Simulation summary

r2SCAN+rVV10 predicts that the ligand transfer F* + TiCl4 → Cl* + TiFCl3, which hands Cl to a top Sn atom (originally bonded to 5 O and 1 F) on fluorinated (110) surface of rutile SnO2 bearing 9.3 F atoms per nm² (1.29 nm² cell) (remark: sensitive to the slab's thickness) has a length of the new Cl-Sn bond in the product of 2.31 Å.